orthorhombic Sc2Si [Pnma]; PBEsol, quasi-harmonic to first order (remark: relaxed again to an a axis 16% shorter than its try's); mean linear thermal expansion at 300 K by PBEsol: 10.4 10⁻⁶/K; mean linear thermal expansion from 300 to 1000 K by PBEsol: 11.2 10⁻⁶/K; mean Grüneisen parameter at 300 K by PBEsol: 1.26; thermal pressure coefficient at 300 K by PBEsol: 2.54 MPa/K
tetragonal NaGaTe2 [I4/mcm]; PBEsol, quasi-harmonic to first order; mean linear thermal expansion at 300 K by PBEsol: 29.7 10⁻⁶/K; mean Grüneisen parameter at 300 K by PBEsol: 1.51; thermal pressure coefficient at 300 K by PBEsol: 2.19 MPa/K